Formula	Symmetry	System	Functional	Remark	Result
a-InGaZnO4 (cooling rate 3 K/ps)	-	Ga atom (bonded to 4 O; 3.18 Å from the defect) at an O vacancy with one H 3.4 Å away (charge -1; as H on metal; the missing O was bonded to 2 Ga and 2 Zn; the metals nearest to the vacant site are Zn at 1.3 Å, Zn at 1.6 Å, Ga at 2.3 Å, In at 2.8 Å and Ga at 3.2 Å)	HSE06 on r2SCAN geometries	such values missed their lab check; a learned potential made the glass; it may ionize in a larger cell; metals trap two of the electrons, and in HSE06 such forms are almost never as stable as charge +1	⁷¹Ga C_Q 21.8 MHz
an O vacancy with added F near the interface of amorphous SiO2 on amorphous InGaZnO4	-	3.1 Å into the amorphous InGaZnO4 from interface 2	HSE	one site in one model; a lower structure may be missing; not checked against measurements	binding energy (positive if bound) relative to interstitial F 5.1 Å into the amorphous InGaZnO4, Fermi level at the VBM of amorphous InGaZnO4 2.41 eV; binding energy (positive if bound) relative to interstitial F 5.1 Å into the amorphous InGaZnO4, Fermi level at mid-gap of amorphous InGaZnO4 2.41 eV
cation-codoped polar orthorhombic Hf0.5Zr0.5O2 containing Si (3.12% of cation sites) and Ce (3.12% of cation sites)	-	zero external stress, single Hf15Zr15SiCeO64 SQS cell, concerted ferroelectric switching by O migration across the cation layers via Pbcm	r2SCAN+rVV10	this method missed its lab check; real films switch at far lower fields	intrinsic Ec from the steepest slope of the path (forward) 24.8 MV/cm; intrinsic Ec from the steepest slope of the path (backward) 18.7 MV/cm
antiparallel CaBr2 bilayer (CdI2 structure type) for the AbC AcB-to-AbC BaC sliding transition	-	stacking notation starts at the bottom, capitals mark anions	rev-vdW-DF2	not checked against measurements; sensitive to the choice of valence shells	Frenkel-Kontorova shear soliton energy 0.383 eV/nm; tensile domain-wall energy per unit length in the FK model 0.601 eV/nm; width of a tensile domain wall in the Frenkel–Kontorova model 4.77 nm
uncoated wurtzite-phase ZnO (10-10)	-	ordered monolayer of the phosphonic acid C10H6F17O3P (R-PO(OH)2 → RPO3H* + H*, R = 1H,1H,2H,2H-perfluorodecyl, H* on a surface anion), 2.98 molecules/nm², 1 per cell	rev-vdW-DF2	-	number of gauche dihedrals in the tail chains 0 per cell; average number of bonds between adsorbate and surface, Nb 2 per molecule; mean d(O_mol–Zn_surf) 1.96 Å
initially unpassivated GaN(10-10) with hydrogen adsorbed to an areal density of 18.3 atoms/nm²	-	removal of one surface atom as NH3(g), 0.99 nm² slab cell	RPBE//r2SCAN+rVV10	not checked against measurements; a rebuilt layer, which a real surface needn't reach; an upper bound	E_removal (easiest site found, any ligands from the surface) 1.39 eV
hydroxylated monoclinic HfO2 (-111) with terminal and bridging OH densities of 2.3 and 2.3 nm⁻² respectively	-	reaction O-H* + SnI4 → O-SnI3* + HI (first ligand exchange), A_cell = 1.31 nm²	r2SCAN+rVV10	-	reaction-induced change in the cell's outward surface dipole, with any gaseous byproduct removed, relative to the surface before the step -0.34 e Å
MgO	Fm-3m	B on Mg's site next to B on Mg's site, charge -1, spin 1/2, about C2v symmetry, nucleus: Mg with 6 O at 2.05 to 2.20 Å, 2.7 Å from the atom with the most spin, mean of 4 alike	r2SCAN on HSE06 geometries	-	²⁵Mg NQCC 4.63 MHz; spin density integrated over the atom's Voronoi cell 0.002 electrons